Computed values

Task: estimate the PBEsol result for Be2Zn2STe3 in Cm.
Answer: Be-site bond length averaged over the 4 nearest neighbours 2.367 Å